First-principles data

Cu1 Mn1 Ti2 (Fm-3m) by DFT-r2SCAN → net magnetic moment 0.00 μB per atom
Ga2 Ni1 Sr2 Zn1 (Ibam) by DFT-r2SCAN → absorption of a small sphere in water (400 to 700 nm) 25 μm²/μm³, absorption of a small sphere in water (700 to 1350 nm) 6.4 μm²/μm³